Q: What does r2SCAN molecular dynamics give for the recoil ejection of AlBr2 from the surface of initially bare Al(111), then modified (added Br: 7.3 per nm²) (kick along the outward normal to the group AlBr2 as a whole, which has 2 Al-Br bonds to the surface and whose Al lies 1.27 Å below the highest atom, 0.83 nm² cell at 0 K, one trajectory after a recoil of 3.434 eV, the departing fragment being the kicked atoms with any ligands that hung on them, less any that have broken away)?
A: The magnetic moment within the departing fragment's atomic spheres at 31.23 fs is 0.00 Bohr magnetons, the magnetic moment within the departing fragment's atomic spheres at 62.4 fs is 0.00 Bohr magnetons and the magnetic moment within the departing fragment's atomic spheres at 113.05 fs is 0.00 Bohr magnetons.

Q: What does r2SCAN molecular dynamics give for the recoil ejection of SiF from the surface of reconstructed amorphous SiO2 with F (one trajectory at 0 K in a 1.45 nm² cell, SiF recoiling as a unit along the outward normal with 23.14 eV, with 3 Si-O bonds to the surface and Si 1.22 Å under the highest atom, departing fragment: kicked atoms with clinging ligands, less any broken away) (remark: a learned potential made the glass)?
A: The magnetic moment within the departing fragment's atomic spheres at 5.57 fs is 0.00 Bohr magnetons, the magnetic moment within the departing fragment's atomic spheres at 11.29 fs is 0.00 Bohr magnetons, the magnetic moment within the departing fragment's atomic spheres at 18.46 fs is 0.25 Bohr magnetons, the magnetic moment within the departing fragment's atomic spheres at 26.48 fs is 0.45 Bohr magnetons, the magnetic moment within the departing fragment's atomic spheres at 37.3 fs is 0.53 Bohr magnetons and the magnetic moment within the departing fragment's atomic spheres at 50.9 fs is 0.54 Bohr magnetons.